formula  space group  system  functional  IP [eV]
CoGeS  Pbca  (0 0 1)-oriented surface, no spin  r2SCAN meta-GGA  5.39
BaAl₂Se₄ (barium aluminum selenide)  Cccm  (0 1 1)-oriented surface  r²SCAN+rVV10  6.19